First-principles data

Within harmonic transition-state theory on r2SCAN+rVV10//rev-vdW-DF2, the bond scission of adsorbed BI3 that gives BI2* and I* on molybdenum (321) (remark: the same calculation in rev-vdW-DF2 missed its lab check on barriers; the saddle is mainly another motion than the bond's breaking; a reactant or product has no intact minimum; further bonds break past the saddle) is found to have a log₁₀ of the surface reaction probability per collision from the gas phase at 300 °C of 0.0.

Within harmonic transition-state theory on rev-vdW-DF2, the reaction Ru(CH3)Cp(CO)2* → Ru(CH2)Cp(CO)2* + H* on Ru(0001) precovered with 6.3 CH3 per nm² (cell cross-section 1.59 nm^2) (remark: this method missed its lab check on clean surfaces' barriers; the barrier may be too high, as the path starts above the reactants' lowest state; the layer rearranges into a higher form than its reference, and a lower one may exist; the search may have missed a lower arrangement of the layer; any barrier to entering the layer is left out; may be too fast, as any rise to the separated fragments isn't counted) is found to have a log10(reaction probability per collision from the gas) at 300 °C, site blocking by the layer ignored of -1.3.